{"formula": "Ta5NbW6", "sg": "Immm", "xc": "DFT (r2SCAN)", "lattice constant a [Å]": 4.566, "b-axis lattice constant [Å]": 6.456, "lattice parameter c [Å]": 13.66, "density ρ [g/cc]": 17.32, "mean nearest-neighbour distance [Å]": 2.788, "shortest interatomic distance d_min [Å]": 2.786}